First-principles data

Crystal; System; Method; Remark; Result
the aqueous cleavage of the Zn-O bond of Zn(OH)(H2O)2-OGa(OH)2(H2O) (a cluster model of an oxide of In, Ga, Zn or Sn, such as IGZO or ITO) by HCl; 3 further explicit waters, etchant at 1 mol/L, its parts already together, a path on which the metal first binds the new group; LC-ωPBE-D3(BJ)/SMD//B3LYP-D4; "this method missed its lab check; the metal has fewer neighbors than in many solids, so may react far more easily than its film; the metal may hold too few waters; ωB97M-V's barriers on metals are below measured ones; forms with a further bridge, which can be much lower, were left out"; "ΔG‡(25 °C, largest rise from reactants or any earlier minimum) 27.9 kJ mol⁻¹; common logarithm of the transition-state theory (TST) rate per bond per second with 1 molar pre-associated etchant at 25 °C 7.9"
aqueous-phase silicon–nitrogen bond hydrolysis assisted by HF in silicon nitride modeled as the Si(NH2)2F-NHSiH3 cluster; 3 further explicit waters, etchant at 1 mol/L, associative path; r2SCAN-D4/SMD//B3LYP-D4; "this method missed its lab check; ωB97M-V's Si-N barriers are far below those from measured etch rates"; "ΔG‡(25 °C, largest rise from reactants or any earlier minimum) 25.4 kJ mol⁻¹; log10 of the pseudo-first-order Eyring rate constant per bond in s⁻¹ at 25 °C and 1 mol/L etchant 8.3"